bare Ru(0001), HfCl4 adsorbed on a full inhibitor layer of methanethiol (bound by MeSH → CH3S* + ½ H2; 6.3 per nm²), less one molecule per cell,, 1.57 nm² cell by r2SCAN+rVV10 => shortest distance from the molecule's Cl to the surface's Ru 2.51 angstrom, closest Hf···S contact, Hf of the molecule to S of an inhibitor 2.65 angstrom, elevation of the precursor's Hf above the highest non-hydrogen atom of the undisturbed layer 0.2 angstrom, net Bader charge of the adsorbed molecule -0.23 e